DFT results

With HSE06 ΔSCF on r2SCAN+rVV10 geometries, we obtain for an S atom (bonded to O and 2 Cl) of intact adsorbed SOCl2 on a-HfO2 functionalized with OH at 6.7 groups/nm² (θ = 0.84 nm⁻²) (remark: not checked against measurements; one small patch, and a learned potential made the glass; at best metastable, as a reacted form is lower; less sure, as electrons probably drifted into a level that the hole pulls down) a core-level S 2p3/2 binding-energy shift (relative to S bonded to O and 2 Cl in gaseous SOCl2) of -1.76 eV.

With RPBE ΔSCF on r2SCAN+rVV10 geometries, we obtain for an S atom (in F2S; bonded to 2 F, and to 3 Co of the surface) of reacted SF4 (split into F2S (on Co) and 2 × F (on Co)) on clean Co(0001) surface (θ = 1.19 nm⁻²) (remark: not checked against measurements; other products may be lower) a core-level S 2p3/2 binding-energy shift (relative to S bonded to 4 F in gaseous SF4, after adding the adsorbate-free surface's work function) of -7.63 eV.

With HSE06 ΔSCF on r2SCAN+rVV10 geometries, we obtain for an S atom (in C2H5S; bonded to C, and to Al of the surface; accepting 2 H bonds from O) of reacted EtSH (split into C2H5S (on Al) and H (on O)) on OH-terminated α-Al2O3(1-102) with terminal and bridging OH densities of 4.1 and 4.1 nm⁻², respectively (θ = 0.82 nm⁻²) (remark: not checked against measurements; other products may be lower) a core-level S 2p3/2 binding-energy shift (relative to S bonded to H and C in gaseous EtSH) of -2.39 eV.

With r2SCAN ΔSCF on r2SCAN+rVV10 geometries, we obtain for an S atom (in COS; bonded to C) of reacted COS (turned into C2H3OS (with CH3 from the slab, on Si)) on α-cristobalite SiO2(101) with 2.4 OSiMe3 and 2.4 OH per nm² (coverage 0.61 per nm²) (remark: not checked against measurements; one of several forms of this termination; other products may be lower) a core-level S 2p3/2 binding-energy shift (relative to S bonded to C in gaseous COS) of -3.55 eV, an initial-state part of the S 2p3/2 shift (relative to S bonded to C in gaseous COS) of -1.99 eV and a final-state (screening) part of the S 2p3/2 shift (relative to S bonded to C in gaseous COS) of -1.56 eV.

With PBEsol ΔSCF on r2SCAN+rVV10 geometries, we obtain for an S atom (in F3S; bonded to 3 F, and to O of the surface) of reacted SF4 (split into F3S (on O and Zr) and F (on Zr)) on bare monoclinic ZrO2(-111) (coverage 0.75 per nm²) (remark: not checked against measurements; other products may be lower; less sure, as electrons probably drifted into a level that the hole pulls down) a core-level S 2p3/2 binding-energy shift (relative to S bonded to 4 F in gaseous SF4) of -2.96 eV.

Calculations on an S atom (bonded to 2 H, and to Al of the surface; donating 2 H bonds to F) of intact adsorbed H2S on AlN(0001) with 0.75 F per top-layer Al atom (θ = 1.00 nm⁻²) with HSE06 ΔSCF on r2SCAN+rVV10 geometries (remark: not checked against measurements; the slab has an unscreened polarization field; a bond of the surface opens) yield a core-level S 2p3/2 binding-energy shift (relative to S bonded to 2 H in gaseous H2S) of 0.03 eV.

Calculations on an S atom (bonded to 3 Ru of the surface) of adsorbed atomic S on O(2×2)/Ru(0001) surface with hcp-site O at 1/4 ML coverage (θ = 0.99 nm⁻²) with RPBE ΔSCF on r2SCAN+rVV10 geometries (remark: not checked against measurements) yield a core-level S 2p3/2 binding-energy shift (relative to S bonded to 2 H in gaseous H2S, after adding the adsorbate-free surface's work function) of -3.64 eV.